formula & system & theory & remark & result \\
\hline
a-Al2O3 with an OH site density of 7.2 sites/nm² & reaction OH* + Hthd → thd* + H2O (Hthd = 2,2,6,6-tetramethyl-3,5-heptanedione (enol)), lateral cell area: 2.22 nm² & r2SCAN+rVV10 & one patch of a glass that a learned potential made; the slab has a lower form & product-state length of the newly formed Al–O bond 1.77 Å \\
amorphous InGaZnO4 with 6.9 OH per nm² & reaction O-AlMe(OiPr)* + H2O → O-Al(OH)(OiPr)* + CH4 (co-reactant's ligand exchange; following O-H* + AlMe2(OiPr) → O-AlMe(OiPr)* + CH4; the grafted Al is bonded to two O of the surface), 1.16 nm² cell & r2SCAN+rVV10 & one patch of a glass that a learned potential made & bond distance of the new Al-O bond in the product state 1.70 Å \\
methylated amorphous SiO2 (a model of SiOCH), with 2.8 Si-CH3 and 1.4 OH per nm² & reaction AlH3(NMe3) → AlH3* + NMe3 (AlH3(NMe3) = trihydrido(trimethylamine)aluminium), 1.45 nm² cell & r2SCAN+rVV10 & one patch of a glass that a learned potential made; the slab may have a lower form & product-state length of the newly formed Al–O bond 1.98 Å \\
Cu2O(100) with 5.6×10¹⁴ cm⁻² bridging OH (copper native oxide model) & reaction O-H* + AlMe3 → O-AlMe2* + CH4 (AlMe3 = trimethylaluminium), lateral cell area: 1.43 nm² & r2SCAN+rVV10 & - & product-state length of the newly formed Al–O bond 1.71 Å \\